DFT results

crystal  space group  system  method  remark  result
Ti2Te3  C2/m  (100) facet, 12.0 Å slab  HSE06 hybrid DFT  doubtful  calculated band gap 0.4 eV
Pd6Pt2Mn  C2/m  -  MACE-MPA-0 (machine-learned potential)  not the ground state  volume 15 Å³ per atom
SnTiS3Se  -  neutral S vacancy (VS) (site 4 of 6) in a sheet, 36 atoms per supercell  HSE06 hybrid DFT  doubtful  electron affinity 5.1 eV
Pd2BiO4  P-1  Sn substituting for Bi, 1 in 4  HSE06 hybrid DFT  doubtful: a missing or small moment may come from starting with too little spin, or none  density of states within about 0.4 eV of the Fermi level 0.157 states/eV per atom
NiRuSi  P3m1  -  optPBE-vdW  -  density of states within about 0.4 eV of the Fermi level 0.605 states/eV per atom
AlCuPt  P-3m1  (11-20) facet, 4.2 Å slab  HSE06 hybrid DFT  -  calculated band gap 0.0 eV
La4As2SbBi  P2/m  neutral La vacancy (next to 3 As, 2 Bi and 1 Sb), 32-atom cell  r2SCAN+SOC  -  density of states within about 0.4 eV of the Fermi level 0.348 states/eV per atom
In4Sb3Se  I-42m  Ge substituting for Sb (site 2 of 2), 1 in 12  r2SCAN meta-GGA  -  substitution energy -0.2 eV
Al2GaNi4Y  R-3m  (11-20) facet, 4.0 Å slab  HSE06 hybrid DFT  -  work function 4.3 eV
AsP  P3m1  neutral P vacancy, 36-atom cell  r2SCAN+D3(BJ)  -  density of states within about 0.4 eV of the Fermi level 0.189 states/eV per atom
Y6BS5  C2/m  (010) facet, 11.6 Å slab  r2SCAN+SOC  -  work function 2.4 eV
SnZn2SiN4  Pmn2_1  -  DFT (PBEsol)  -  volume 12 Å³ per atom